At the r2SCAN level, Sc₂OsPt (Fm-3m, #225) shows a calculated density of 11.70 g/cm³, a formation energy ΔE_cp relative to the most competing phases of 44 meV per atom, a cohesive energy of 6.38 eV atom⁻¹ and a total DOS at the Fermi energy of 0.21 per eV per atom. In experiments on CaTiO3 (Pnma), the density is 4 g/cm³. According to r2SCAN, CaTiO3 (R3c) has a calculated density of 3.98 g/cm³, a formation energy ΔE_cp relative to the most competing phases of 10 meV per atom and a cohesive energy of 6.50 eV atom⁻¹.